First-principles data

| compound | symmetry | case | functional | density of states within about 0.4 eV of the Fermi level [states/eV per atom] |
|---|---|---|---|---|
| Y2FeCo3Si4 | P-4m2 | neutral vacant cobalt site (site 3 of 3), 40-atom simulation cell | r2SCAN | 0.519 |
| Ta2Ir2Au | P4/mbm | substitutional titanium impurity at the tantalum site, 12.5% Ti doping | optB88-vdW | 0.610 |